Computed values

Formula & Space group & Case & Method & Remark & Result \\
\hline
pristine Ir(111) & - & band of the antisymmetric deformation of CH3 bonded to C (mixed with the bend of CH bonded to two C and Ru; 2 modes per cell) at the reacting site after the step Ru(EtCp)2 → C14H17Ru* + H* (Ru(EtCp)2 dissociates at a C-H bond of an ethyl's CH3), 1.0 nm² cell & r2SCAN+rVV10 & not checked against measurements; the product may have lower forms & infrared intensity I⊥ (per cell, field perpendicular to the surface plane) 0.6 km/mol \\
Ta-terminated (0001) face of θ-TaN & - & ordered monolayer of the amine C12H27N (R-NH2 → RNH2*, R = dodecyl) & BEEF-vdW on rev-vdW-DF2 geometries & this kind of calculation missed its lab check & SAM packing density with the lowest energy per adsorbate (3.84 vs 4.48 vs 5.38) 4.48 molecules/nm² \\
gas-phase SiH2Cl2 activation by IrCl3 through oxidative addition to yield IrH(SiHCl2)Cl3 & - & - & PBE0-D3(BJ)//ωB97X-D3(BJ) & the same calculation in ωB97M-V missed its lab check on activation energies; strong spin-orbit coupling is left out & enthalpy change from the isolated reactants to the transition state of step 2 of 2 on the S = 1 surface at 298 K -77.5 kJ/mol \\
1T-hafnium disulphide & - & Co-on-Hf substitution (CoHf) & r2SCAN+rVV10 with HSE06 band edges & less sure for a partly filled d or f shell; this method missed its lab check & E(0/-1) - E_VBM 0.34 eV; E_CBM - E(0/-1) 1.52 eV \\
HfO2/SiO2 on a Si(110) substrate & - & Si dangling bond (backed by three Si, a centre of the Pb family) with added H near the interface, 0.9 Å into the Si from interface 1, the upper (110) face of Si against SiO2 & HSE & one site in one model; shallow levels aren't counted; a lower structure may be missing & Fermi-level-independent charge state within the band gap of Si 0.00 e \\
SnF4 bulk & I4/mmm & etch reaction SnF4(s) + 3 H2O(g) → SnF(OH)3(g) + 3 HF(g) & rev-vdW-DF2//r2SCAN+rVV10 & only r2SCAN+rVV10 has a lab check's verdict & ΔE_overall per atom removed 2.18 eV \\
a-Ga-Zn-O (cation ratio Ga:Zn = 1:1) & - & O atom (bonded to 2 Ga and 1 Zn; to 1 Ga and 2 Zn without the defect; 3.74 Å from the defect) at interstitial H (charge -1; as a hydroxyl; nearest metals Zn at 2.4 Å, Ga at 2.5 Å, Ga at 2.6 Å, Zn at 2.7 Å and Ga at 3.0 Å) & r²SCAN & such values missed their lab check; a learned potential made the glass; metals trap two of the electrons; includes a lasting rearrangement of the glass & oxygen-17 quadrupolar coupling C_Q 3.25 MHz; η (EFG) 0.58 \\
wurtzite aluminum nitride & - & Hf–vacancy defect pair (HfAl–VN), charge +1, spin 1/2, about Cs symmetry, nucleus: Hf with 4 N at 2.04 to 2.88 Å, part of the defect and with the most spin & r2SCAN on HSE06 geometries & hardly checked against measurements for such a metal; the orbital term is left out, and may be large; the isotropic part lacks core polarization & isotropic hyperfine coupling constant of ¹⁷⁷Hf 47.2 MHz; dipolar ¹⁷⁷Hf hyperfine coupling constant T (A∥ = a_iso + 2T) 26.2 MHz \\